Computed values

crystal, system, functional, remark, mean F-Sn ICOHP (added F bonded to 1 Sn) [eV], mean F-Sn bond order ICOBI (added F bonded to 1 Sn)
"hydroxylated rutile SnO2(110), with 4.7 terminal OH and 4.7 bridging OH per nm², after replacing 4.7 OH per nm² by F", surface unit cell of 1.29 nm², r2SCAN+rVV10, from a provisional projection; sensitive to the slab's thickness, -5.31, 0.50